{"formula": "Ni3Sb2", "sg": "Ibam", "case": "+1% biaxial strain in the (001) plane", "xc": "HISS", "theoretical band gap E_g [eV]": 0.00}
{"formula": "monoclinic ReMo2Te6", "sg": "C2/m", "xc": "rev-vdW-DF2", "theoretical band gap E_g [eV]": 0.00}
{"formula": "Fe6Co", "sg": "R-3m", "case": "at 3 GPa", "xc": "HSE", "theoretical band gap E_g [eV]": 0.00}
{"formula": "cubic Cs6TeSO8F2", "sg": "F-43m", "case": "+3% biaxial strain in the (111) plane, other dimensions held", "xc": "GGA-PBEsol", "theoretical band gap E_g [eV]": 2.23}
{"formula": "Mg7Ga", "sg": "P-6m2", "xc": "HSE", "theoretical band gap E_g [eV]": 0.00}
{"formula": "Sc2InTe", "sg": "P63/mmc", "xc": "HSE", "theoretical band gap E_g [eV]": 0.00}
{"formula": "monoclinic C8H4N2S2", "sg": "P2_1/c", "case": "at 3 GPa", "xc": "HSE06+D3", "theoretical band gap E_g [eV]": 3.60}
{"formula": "hexagonal NbC", "sg": "P-6m2", "case": "+1.6% uniaxial strain along [0001], other dimensions held", "measured": "unstrained NbC (NaCl type, Fm-3m): band gap = 0 eV (a metal, no gap)", "xc": "SCAN", "theoretical band gap E_g [eV]": 0.00}
{"formula": "Nb2MoS6", "case": "sheet", "xc": "r²SCAN", "theoretical band gap E_g [eV]": 0.00}
{"formula": "rhombohedral Al5Ga2P6As", "sg": "R3m", "xc": "r²SCAN", "theoretical band gap E_g [eV]": 1.64}
{"formula": "monoclinic TlGaCl6", "sg": "C2", "xc": "TM", "theoretical band gap E_g [eV]": 2.69}
{"formula": "cubic Zr6AgSn", "sg": "Pm-3", "xc": "GGA-PBEsol", "theoretical band gap E_g [eV]": 0.00}
{"formula": "trigonal CoMn", "sg": "P3m1", "xc": "PBEsol+SOC", "theoretical band gap E_g [eV]": 0.00}
{"formula": "Sb2Ga2SSe5", "sg": "P-3m1", "case": "+0.5% uniaxial strain along [11-20]", "xc": "HSE06+D3(BJ)", "theoretical band gap E_g [eV]": 0.00}
{"formula": "hexagonal Ba3As2Sb", "sg": "P-62m", "case": "-3.6% biaxial strain in the (10-10) plane", "xc": "B1WC", "theoretical band gap E_g [eV]": 0.94}
{"formula": "monoclinic TaPtGe", "sg": "P2_1/m", "xc": "HISS+SOC", "theoretical band gap E_g [eV]": 0.00}
{"formula": "monoclinic S2I", "sg": "C2/m", "xc": "evGW0@r2SCAN", "theoretical band gap E_g [eV]": 1.63}
{"formula": "In3NiAl3Ge2", "sg": "P-62m", "xc": "GGA-PBEsol", "theoretical band gap E_g [eV]": 0.00}
{"formula": "monoclinic Ta3Ir2PdGaAlIn", "sg": "Pm", "case": "+1.5% uniaxial strain along [001], other dimensions held", "xc": "OFR2", "theoretical band gap E_g [eV]": 0.00}
{"formula": "Ti3CoBi", "sg": "P21/m", "xc": "HSE", "theoretical band gap E_g [eV]": 0.00}
{"formula": "monoclinic NbOBrI2", "sg": "C2/m", "case": "+1% biaxial strain in the (010) plane", "xc": "r²SCAN", "theoretical band gap E_g [eV]": 0.85}
{"formula": "hexagonal V2CSb", "sg": "P6_3/mmc", "case": "+1.5% biaxial strain in the (0001) plane", "xc": "v2-sregTM", "theoretical band gap E_g [eV]": 0.00}
{"formula": "cubic Ni2CuSn", "sg": "Fm-3m", "xc": "SG4", "theoretical band gap E_g [eV]": 0.00}
{"formula": "monoclinic Sc3InGa2Al4N10", "sg": "C2", "xc": "HSE", "theoretical band gap E_g [eV]": 3.77}